Simulation summary

Calculations on orthorhombic BaSi6N8 (#44) (-1% equibiaxial strain in (100)) with HSE06@PBE yield a calculated smallest direct gap of 5.027 eV.

With r2SCAN, we obtain for tetragonal NiMn3F8 (#111) a net moment of 0.25 μB/atom.

Experiment gives unstrained BaTiO3 (P4mm) a band gap of 3.25 eV. With GW (G₀W₀@PBE), we obtain for tetragonal BTO (+2% biaxial strain parallel to (001), zero out-of-plane strain) a calculated band gap of 3.27 eV.

Calculations on cubic K2SnCl6 (potassium hexachlorostannate(IV)) (#225) ([110] axis strained uniaxially by +2.4%) with PW91 yield a calculated smallest direct gap of 2.443 eV.

With r2SCAN+rVV10, we obtain for trigonal CdGe2SnO5 (#156) (remark: doubtful: it includes the strain energy of another functional's geometry) an energy of formation of -1.08 eV/atom.

With GFN1-xTB (tight binding), we obtain for orthorhombic Al7PAs6 (#44) (-1% equibiaxial strain in (001)) an energy relative to the unstrained cell of 1.152 meV/atom and a mean in-plane stress, positive in tension of -0.860 GPa.

With LAK, we obtain for Sr2NbTiO6 (P4/mmm) (remark: doubtful: it includes the strain energy of another functional's geometry) an energy of formation of -3.32 eV/atom.

Calculations on monoclinic SnGeSiO6 (#3) with LDA yield a mean electron mass of 0.48 m_e.

Calculations on a two-dimensional structure of SnSSe (εyy = +1.5%, other strain components zero, y in-plane and ⊥ shortest lattice vector) with HSE06@PBE yield a calculated smallest direct gap of 2.087 eV.

With rSCAN, we obtain for cubic RuTiTe (#216) (+4.5% equibiaxial strain in (111)) a volume of 19.8 Å³/atom.

Calculations on Hf3NbN4 (C2/m) (C2/m order with 46% unlike pairs) with PBE yield a volume of 11.5 Å³/atom.

Calculations on Li2PbSb2O7 (I4/mmm) with PBEsol yield a volume of 12.0 Å³/atom.

Calculations on triclinic SnGeSb2Te5 (#1) (ordered, space group P1, 56% unlike pairs) with PBEsol yield an energy of formation of -0.10 eV/atom.

Calculations on monoclinic Al3Ga2P3As2 (#8) (-4.5% equibiaxial strain in (100)) with PBE+D3 yield a calculated smallest direct gap of 1.359 eV.

Calculations on hexagonal Ga3Au (#194) with PBE+D3(BJ) yield an energy of formation of -0.03 eV/atom.

With r2SCAN, we obtain for Sn3Ge2 (P4/mbm) (+1% uniaxial strain along [110], other dimensions held) (remark: doubtful) a longest distance from Ge to its first shell of neighbours of 3.311 Å.

With PBEsol, we obtain for ZrGeSiN4 (Pm) a density of 4.611 g/cm³, a mean distance to the nearest neighbour of 1.826 Å, a lattice constant a of 7.760 Å, a lattice constant b of 3.141 Å, a lattice constant c of 7.989 Å and a β of the conventional cell of 113.5 °.

With PET-MAD-S 1.6+D3(BJ) (machine-learned potential), we obtain for rhombohedral InSbSeTe2 (#160) (-3% equibiaxial strain in (0001)) an energy relative to the unstrained cell of 13.84 meV/atom and a mean in-plane stress, positive in tension of -2.510 GPa.

Calculations on trigonal NiCoRuSi6 (#156) with PET-OMat-S (machine-learned potential) yield a lowest optical phonon at the zone centre (negative if imaginary) of 81.39 cm⁻¹.

With PBE, we obtain for tetragonal NbTeF2 (#123) an elastic Debye temperature of 318.1 K.

With r2SCAN, we obtain for orthorhombic TiAl2 (#71) (at the lattice parameters of Al2Cu) a calculated band gap of 0.00 eV.

With PBEsol, we obtain for Nb5CN4 (R-3m) (at 9 GPa) a density of states within about 0.2 eV of the Fermi level of 0.419 states/eV per atom.

Calculations on Bi2Sb2Se3Te3 (R3m) (+1% uniaxial strain along [1-100]) with PBE+D3(BJ) (remark: doubtful: the gap is so narrow that the bands may be inverted) yield a mean electron mass of 0.12 m_e.

Calculations on Na2Li2TeSe3 (P3m1) (at 1.5 GPa) with PBE+D3(BJ) yield a volume of 21.9 Å³/atom.